Computed values

r²SCAN run on MgTiAgAu [F-43m], 197Au Mössbauer spectrum finished: quadrupolar splitting for Au = -0.06 mm/s, electric field gradient (EFG) Vzz at gold nuclei = -0.53 ×10²¹ V/m², gold electric field gradient (EFG) asymmetry parameter = 0.00
r²SCAN+SOC run on V5Mn4Pd [P4/mmm] finished: Pd orbital magnetic moment (spin quantization axis along c) = -0.001 Bohr magnetons, orbital moment per Pd atom (M ∥ a) = -0.010 Bohr magnetons
r²SCAN run on BaMg4Au [Pmma] finished: absolute value of eQV_zz/h at the gold nucleus = 97.8 MHz, highest zero-field quadrupole resonance frequency of the Au nuclei = 50.3 MHz
HSE06 run on Sr5CaAl2O8F2 [Fmm2], Al-site vacancy (remark: further charges may be stable) finished: (2+/3+) thermodynamic transition level above the valence band edge = 0.75 eV
r²SCAN run on Ca4C3S [P-1] finished: 3d-projected local density of states at the Fermi level per eV per calcium atom = 0.034, 2p-projected local density of states at the Fermi level per eV per carbon atom = 0.007, 3p-projected local density of states at the Fermi level per eV per sulfur atom = 0.005
HSE06+SOC run on ilmenite sodium bismuthate, holes (remark: The holes are so heavy that they may hop rather than move in bands, which the calculation assumes) finished: thermopower S with 1e+18 carriers/cm³ at 900 K = 933 μV/K, thermopower S with 1e+19 carriers/cm³ at 900 K = 735 μV/K, thermopower S with 1e+20 carriers/cm³ at 900 K = 537 μV/K, thermopower S with 1e+21 carriers/cm³ at 900 K = 338 μV/K
r²SCAN with HSE06 band edges run on Ba2SrO3 [Immm], substitutional F on the O site, site 4j at 0.5 0 0.15, in the growth that favours it most (remark: further charges may be stable) finished: E_f(q = 0, EF = E_VBM) = 0.48 eV
r²SCAN+rVV10 run on Rb2Hg2PdBr8 [C2/m] finished: absolute value of eQV_zz/h at the mercury nucleus = 439 MHz, highest zero-field quadrupole resonance frequency of the Hg nuclei = 223 MHz
r²SCAN+U run on Li2CoFeO4 [Imma] finished: ΔHf = -1.79 eV per atom
r²SCAN run on Ca3Er2UN6 [C2/m] (remark: 4f levels left out) finished: E_form (SOC) = -1.733 eV per atom
r²SCAN run on Ir2ZrAl [I4/mmm], 193Ir Mössbauer spectrum finished: quadrupolar splitting for Ir = 1.54 mm/s, electric field gradient (EFG) Vzz at iridium nuclei = 10.0 ×10²¹ V/m², iridium electric field gradient (EFG) asymmetry parameter = 0.00
r²SCAN run on BAs(001)–Zn interface finished: specific interface energy γi = 0.49 J m⁻²
r²SCAN run on Ag2AuZnGa [P21/m] finished: electric field gradient (EFG) Vzz at gold nuclei = -3.10 ×10²¹ V/m², gold electric field gradient (EFG) asymmetry parameter = 0.53, absolute value of eQV_zz/h at the gold nucleus = 41.0 MHz, highest zero-field quadrupole resonance frequency of the Au nuclei = 21.4 MHz
r²SCAN+U run on Mn3O4F2 [P21/c] finished: density of states at the Fermi level = 0.05 per eV per atom, bare electronic specific heat coefficient γ = 1.08 mJ/(mol K²)
r²SCAN and HSE06 run on plutonium trichloride (PuCl3) [P63/m] finished: ν of the strongest IR band = 143 cm^-1
r²SCAN run on SrRhIrSn2 [P4/nmm] finished: electric field gradient (EFG) Vzz at iridium nuclei = -7.33 ×10²¹ V/m², iridium electric field gradient (EFG) asymmetry parameter = 0.00, absolute value of eQV_zz/h at the iridium nucleus = 145 MHz, highest zero-field quadrupole resonance frequency of the Ir nuclei = 72.4 MHz